Simulation summary

## Dy-doped polar orthorhombic Hf0.5Zr0.5O2 (Pca2₁) with Dy on 18.8% of cation sites and charge-compensating vacancies on 4.69% of O sites, stress-free, one quasi-random Hf13Zr13Dy6O61 cell, uniform polarization reversal through the tetragonal structure
r2SCAN+rVV10 results
remark: not checked against measurements; the polar phase is strongly distorted; a more distorted form of the stress-free polar phase is lower; the tetragonal structure is distorted; the reversed state isn't stable
barrier toward the tetragonal phase: 5.7 meV per formula unit

## polar orthorhombic ZrO2 (space group Pca2_1) with 12.5% of the cations replaced by Ga and 12.5% by Ta, stress-free, one quasi-random Zr24Ga4Ta4O64 cell, uniform polarization reversal through the tetragonal structure
HSE06 on r2SCAN+rVV10 geometries results
remark: not checked against measurements; the reversed state isn't stable
barrier toward the tetragonal phase: 1.1 meV per formula unit

## polar orthorhombic (Pca21) Hf0.5Zr0.5O2 with Gd on 6.25% of the cation sites, Sc on 6.25% of the cation sites and compensating vacancies on 3.12% of the O sites, stress-free, one quasi-random Hf14Zr14Gd2Sc2O62 cell, uniform polarization reversal through the tetragonal structure
r2SCAN+rVV10 results
remark: not checked against measurements; the polar phase is strongly distorted; the tetragonal structure is distorted; the reversed state isn't stable
barrier toward the tetragonal phase: 22.3 meV per formula unit

## polar orthorhombic (Pca21) Hf0.5Zr0.5O2 with Y on 12.5% of the cation sites, Ge on 6.25% of the cation sites and compensating vacancies on 3.12% of the O sites, stress-free, one quasi-random Hf13Zr13Y4Ge2O62 cell, uniform polarization reversal through the tetragonal structure
HSE06 on r2SCAN+rVV10 geometries results
remark: not checked against measurements; the tetragonal structure is distorted; the reversed state isn't stable
barrier toward the tetragonal phase: 16.0 meV per formula unit

## polar Pca2₁ phase of ZrO2 with 6.25 cat.% Si, (111) film at -1% biaxial strain, one quasi-random Zr30Si2O64 cell, uniform polarization reversal through the tetragonal structure
r2SCAN+rVV10 results
remark: not checked against measurements; the reversed state isn't stable
barrier toward the tetragonal phase: 6.5 meV per formula unit

## Y,Ga-codoped polar orthorhombic (Pca2_1) ZrO2 with Y on 6.25% and Ga on 6.25% of the cation sites and compensating vacancies on 3.12% of the O sites, stress-free, one quasi-random Zr28Y2Ga2O62 cell, uniform polarization reversal through the tetragonal structure
r2SCAN+rVV10 results
remark: not checked against measurements; the reversed state isn't stable
barrier toward the tetragonal phase: 2.5 meV per formula unit

## Yb-doped polar orthorhombic HfO2 (Pca2₁) with Yb on 18.8% of cation sites and charge-compensating vacancies on 4.69% of O sites, stress-free, one quasi-random Hf26Yb6O61 cell, uniform polarization reversal through the tetragonal structure
HSE06 on r2SCAN+rVV10 geometries results
remark: not checked against measurements; the polar phase is strongly distorted; a more distorted form of the stress-free polar phase is lower; the tetragonal structure is distorted; the reversed state isn't stable
barrier toward the tetragonal phase: 21.0 meV per formula unit

## Er-doped polar orthorhombic ZrO2 (Pca2₁) with Er on 12.5% of cation sites and charge-compensating vacancies on 3.12% of O sites, stress-free, one quasi-random Zr28Er4O62 cell, uniform polarization reversal through the tetragonal structure
r2SCAN+rVV10 results
remark: not checked against measurements; a more distorted form of the stress-free polar phase is lower; the reversed state isn't stable
barrier toward the tetragonal phase: 6.0 meV per formula unit

## Nd-doped polar orthorhombic Hf0.5Zr0.5O2 (Pca2₁) with Nd on 18.8% of cation sites and charge-compensating vacancies on 4.69% of O sites, stress-free, one quasi-random Hf13Zr13Nd6O61 cell, uniform polarization reversal through the tetragonal structure
HSE06 on r2SCAN+rVV10 geometries results
remark: not checked against measurements; the polar phase is strongly distorted; the tetragonal structure is distorted; the reversed state isn't stable
barrier toward the tetragonal phase: 7.4 meV per formula unit

## polar orthorhombic (Pca21) ZrO2 with Gd on 12.5% of the cation sites, Ti on 6.25% of the cation sites and compensating vacancies on 3.12% of the O sites, stress-free, one quasi-random Zr26Gd4Ti2O62 cell, uniform polarization reversal through the tetragonal structure
HSE06 on r2SCAN+rVV10 geometries results
remark: not checked against measurements; the polar phase is strongly distorted; the tetragonal structure is distorted; the reversed state isn't stable
barrier toward the tetragonal phase: 26.0 meV per formula unit

## In-doped polar orthorhombic HfO2 (Pca2₁) with In on 18.8% of cation sites and charge-compensating vacancies on 4.69% of O sites, stress-free, one quasi-random Hf26In6O61 cell, uniform polarization reversal through the tetragonal structure
HSE06 on r2SCAN+rVV10 geometries results
remark: not checked against measurements; the tetragonal structure is distorted; the reversed state isn't stable
barrier toward the tetragonal phase: 19.2 meV per formula unit

## polar orthorhombic (Pca21) Hf0.5Zr0.5O2 with Sr on 6.25% of the cation sites and compensating vacancies on 3.12% of the O sites, stress-free, one quasi-random Hf15Zr15Sr2O62 cell, uniform polarization reversal through the tetragonal structure
r2SCAN+rVV10 results
remark: not checked against measurements; the tetragonal structure is distorted; the reversed state isn't stable
barrier toward the tetragonal phase: 35.4 meV per formula unit